First-principles data

[r²SCAN] Au₁₀AgSr [Pmmm, no. 47]: ρλ along the worst axis = 21.5 ×10⁻¹⁶ Ω m²
[r2SCAN+rVV10] BiTlPo₂ [R3̄m, no. 166]: average volume of thallium atoms by Bader partitioning = 32.3 Å3, average volume of bismuth atoms by Bader partitioning = 29.5 Å3, average volume of polonium atoms by Bader partitioning = 42.3 Å3